Calculated properties

| Compound | Theory | Remark | Forward barrier height from the neighboring reactant-side minimum to the saddle point [eV] | Intrinsic reverse barrier from the local minimum adjoining the transition state on the product side [eV] |
|---|---|---|---|---|
| reaction Al(CH3CH(CH2)CH3)Cl* → AlCl* + CH3CH(CH2)CH3* on η2-CuAl(001) | non-spin-polarized r²SCAN+rVV10//rev-vdW-DF2 | the same calculation in rev-vdW-DF2 missed its lab check; these minima needn't be the lowest | 0.612 | 0.582 |